YPtMn [Pmma] was studied in WC (remark: not the ground state), where its magnetization M equals 0.56 Bohr magnetons per atom. Within optB88-vdW+SOC, BaVF6 [R-3, #148] is found to have a magnetization M of 0.12 Bohr magnetons per atom. Within r2SCAN meta-GGA, Mn2Pd3Al [P4mm] is found to have a magnetization M of 1.44 Bohr magnetons per atom. MnFe4Pt3 [Pmm2, #25] was studied in DFT (PBEsol) (remark: not the ground state; doubtful), where its magnetization M equals 0.97 Bohr magnetons per atom. Within BLYP, Mn6FeGaO2 [Fm-3m, #225] is found to have a magnetization M of 2.17 Bohr magnetons per atom. Within HSE06 hybrid DFT, CaCr2S4 [P2/m] (spins 120° spiral) is found to have a magnetization M of 0.00 Bohr magnetons per atom. Fe3Al [Fm-3m] (-3.6% uniaxial strain along [111]) was studied in PBEsol+SOC, where its magnetization M equals 1.40 Bohr magnetons per atom. Experiment gives unstrained Fe3Al (Fm-3m) a saturation moment per atom of 1.3 μB. Ba2SrFe3O9 [P-3m1, #164] was studied in r2SCAN+rVV10, where its magnetization M equals 0.80 Bohr magnetons per atom. VNiCl4I2 [C2/m] was studied in DFT-LDA, where its magnetization M equals 0.00 Bohr magnetons per atom. GdAgSe2 [I41md, #109] (at 6 GPa) was studied in MS0, where its magnetization M equals 1.75 Bohr magnetons per atom. Within r2SCAN meta-GGA, Ti2W2AgCu5 [P4mm, #99] is found to have a magnetization M of 0.06 Bohr magnetons per atom. CoRuCu16 [C2/m] was studied in r2SCAN meta-GGA, where its magnetization M equals 0.12 Bohr magnetons per atom. CaMnRuSi2 [I-4m2] (spins 120° spiral) was studied in DFT-LDA, where its magnetization M equals 0.00 Bohr magnetons per atom. VCu6In [P4/mmm, #123] was studied in r2SCAN+rVV10 (remark: not the ground state), where its magnetization M equals 0.30 Bohr magnetons per atom. Within r2SCAN meta-GGA, Co2Cu7 [P-31m] is found to have a magnetization M of 0.37 Bohr magnetons per atom. Cr3Fe [Cmcm, #63] was studied in r2SCAN meta-GGA, where its magnetization M equals 0.55 Bohr magnetons per atom.